DFT results

Formula & System & Method & Remark & A$_{iso}$(¹⁷⁷Hf) [MHz] & Dipolar ¹⁷⁷Hf hyperfine coupling constant T (A∥ = a$_{iso}$ + 2T) [MHz] \\
\hline
monoclinic hafnium(IV) oxide & pair made of a W-on-Hf substitution and an Y-on-Hf substitution, charge -1, spin 1, about C1 symmetry, nucleus: Hf with 7 O at 2.05 to 2.25 Å, 3.41 Å from the atom with the most spin & HSE06 & hardly checked against measurements for such a metal; the isotropic part lacks core polarization & 7.63 & -0.23 \\